## PtSSe, I substituting for Se (site 3 of 4) in a sheet, 1 in 12
DFT (LDA) results
remark: doubtful
vacuum work function: 4.78 eV

## Pt2HfScSr (space group #119), (100) surface plane, film 9.1 angstroms in thickness
rev-vdW-DF2 results
vacuum work function: 3.51 eV

## MgIn3Sn2, (010) film, about 14 Å thick (on the ordered crystal's own axes), with Sb for the outermost Sn
DFT (LDA) results
vacuum work function: 4.25 eV

## BaNiGa2 (space group R-3m), (10-10) surface, 7.2 Å film
WC results
vacuum work function: 2.82 eV

## Sc6PAs5 (space group C2/m), (010) surface, 11.4 Å film
r2SCAN+D3(BJ) results
vacuum work function: 4.26 eV

## Cu4AgNi (space group #164), (11-20) surface plane, film 7.8 angstroms in thickness
HISS results
remark: doubtful
vacuum work function: 4.23 eV

## half-Heusler BiNiSc, (110) surface plane, film 6.5 angstroms in thickness
DFT-PBEsol results
remark: doubtful
vacuum work function: 3.92 eV

## CoLaSr (space group #63), (001) surface plane, film 5.9 angstroms in thickness
DFT-PBEsol results
vacuum work function: 2.41 eV

## L12 Al3Tm, (111) surface plane, film 4.8 angstroms in thickness
DFT-PBEsol results
vacuum work function: 3.32 eV

## Zn3AuPt2 (space group #123), (110) surface plane, film 8.0 angstroms in thickness
DFT-r2SCAN results
vacuum work function: 4.80 eV

## Al2PdPt2Zr3Mg (space group #38), (110) surface plane, film 5.2 angstroms in thickness
DFT-PBEsol results
vacuum work function: 3.77 eV

## NiCo2Te6 (space group #162), two-dimensional structure, 1-layer slab
rVV10 results
vacuum work function: 5.00 eV